compound, case, functional, remark, "minimum temperature of the ALD window, scanned from 50 to 400 °C [°C]"
thermal ALD cycle Pt(CH2CHCH2)2/purge/HI/purge/H2/purge for Pt growth on Pt(111), "doses: 10 Pa for 2 s then 100 Pa for 10 s then 100 Pa for 10 s, with 5 s purges", a mean-field microkinetic model on r²SCAN+rVV10//rev-vdW-DF2 (worse than guessing on published processes), "this model missed its lab check; the precursor already loosens a ligand as it lands; the model has no sink for the precursor's carbon, so any that stays limits growth; the window has gaps", 50